Computed values

r²SCAN run on RbBi(SeO4)2 (P-3) finished: magnitude of the Bi quadrupole coupling constant = 65.5 MHz, highest nuclear quadrupole resonance frequency of bismuth = 10.9 MHz, V_zz at the Se nucleus = -6.74 ×10²¹ V/m², (V_xx − V_yy)/V_zz at the Se site = 0.00
HSE06 run on Mo3CsO8 (P-3m1, trigonal) finished: highest Mo on-site moment magnitude within atom-centered spheres = 1.60 μB